First-principles data

Q: What does SevenNet-l3i5 (machine-learned potential) give for CuAlTe2 (copper aluminum telluride) in #166?
A: The formation energy per atom is -0.15 eV/atom.

Task: estimate the optB86b-vdW result for TiSiC2 in #156.
Answer: formation energy per atom -0.18 eV/atom

Task: estimate the DFT (PBEsol) result for K5AgSe3 in #189.
Answer: formation energy per atom -0.83 eV/atom

Q: What does PBE+D3(BJ) give for TaSTe in #187?
A: The formation energy per atom is -0.72 eV/atom.

Q: What does DFT (r2SCAN) give for IrRu2NiAl4 in Pmm2 (remark: doubtful: it includes the strain energy of another functional's geometry)?
A: The formation energy per atom is -0.86 eV/atom.

Task: estimate the DFT (PBEsol) result for CdHg4ZnTe6 in #8.
Answer: formation energy per atom -0.22 eV/atom

Q: What does DFT (r2SCAN) give for Mg2Zn3O5 in #119 (remark: doubtful: it includes the strain energy of another functional's geometry)?
A: The formation energy per atom is -2.15 eV/atom.

Q: What does SevenNet-0 (machine-learned potential) give for Ga2AlAs3 in #8 (Cm ordered phase, 44% dissimilar pairs)?
A: The formation energy per atom is -0.40 eV/atom.

Q: What does PET-OMAD-S (machine-learned potential) give for Mo6PtSi in #200?
A: The formation energy per atom is -0.28 eV/atom.

Task: estimate the DFT (PBEsol) result for Na2NiO2 in I4/mmm (remark: not the ground state).
Answer: formation energy per atom -1.14 eV/atom

Q: What does DFT (PBE) give for NaSbS2 (sodium antimony disulfide) in #166?
A: The formation energy per atom is -0.65 eV/atom.

Task: estimate the AM05 result for CuSc in #63.
Answer: formation energy per atom -0.19 eV/atom

Q: What does DFT (r2SCAN) give for AuGaO2 in P3m1 (remark: doubtful: it includes the strain energy of another functional's geometry)?
A: The formation energy per atom is -0.81 eV/atom.

Task: estimate the DFT (PBEsol) result for PbCdS2 in #156.
Answer: formation energy per atom -0.45 eV/atom

Task: estimate the DFT (PBEsol) result for Mg5HgSe5Te in #156.
Answer: formation energy per atom -0.97 eV/atom

Q: What does DFT (PBE) give for Mo3CoBC2 in #63?
A: The formation energy per atom is 0.05 eV/atom.

Task: estimate the PET-OMat-S (machine-learned potential) result for GeSiCSn in #25.
Answer: formation energy per atom 0.42 eV/atom

Task: estimate the SevenNet-l3i5 (machine-learned potential) result for TaNb2C3 in #187.
Answer: formation energy per atom -0.43 eV/atom

Task: estimate the MACE-MPA-0 (machine-learned potential) result for beta-Pb3P2O8 in #166.
Answer: formation energy per atom -2.04 eV/atom
In experiments on Pb3P2O8 (C2/c), the formation enthalpy is -620.3 kcal/mol (single crystal, 298 K).

Task: estimate the DFT (PBE) result for Y3Sc4N7 in R3m (remark: doubtful: it includes the strain energy of another functional's geometry).
Answer: formation energy per atom -1.78 eV/atom

Q: What does r2SCAN+D3(BJ) give for BiSbSe2Te in #10?
A: The formation energy per atom is -0.28 eV/atom.

Q: What does DFT (PBE) give for BaSc2NbO6 in #155?
A: The formation energy per atom is -2.86 eV/atom.

Q: What does PBEsol+D3(BJ) give for CdSnO2 in #129 (remark: doubtful: it includes the strain energy of another functional's geometry)?
A: The formation energy per atom is -1.10 eV/atom.

Task: estimate the DFT (r2SCAN) result for AuAg in #6 (remark: doubtful: it includes the strain energy of another functional's geometry).
Answer: formation energy per atom -0.05 eV/atom
When Ag0.5Au0.5 (alloy, Fm-3m) is measured, the formation enthalpy is -0.95 kcal/mol, or -0.0412 eV/atom (solid solution).

Q: What does DFT (PBE) give for Sr2ZrTiO6 in #225 (remark: doubtful: it includes the strain energy of another functional's geometry)?
A: The formation energy per atom is -3.18 eV/atom.

Task: estimate the PET-MAD-S 1.6 (machine-learned potential) result for ScCd4 in #87.
Answer: formation energy per atom -0.15 eV/atom

Q: What does PET-OMAD-S (machine-learned potential) give for SnSi2Ge3 in P3m1?
A: The formation energy per atom is 0.07 eV/atom.

Q: What does PBE+U give for Hg2Zn2V2O9 in #165?
A: The formation energy per atom is -1.59 eV/atom.

Task: estimate the DFT (PBEsol) result for Nb8C5 in #166.
Answer: formation energy per atom -0.61 eV/atom

Task: estimate the r2SCAN+rVV10 result for Pb2Ge5Si5 in #6 (remark: doubtful: it includes the strain energy of another functional's geometry).
Answer: formation energy per atom 0.23 eV/atom

Task: estimate the DFT (PBE) result for CdMnTe2 in #160 (remark: not the ground state).
Answer: formation energy per atom -0.27 eV/atom

Task: estimate the DFT (PBEsol) result for ScInGa2O6 in #146.
Answer: formation energy per atom -2.27 eV/atom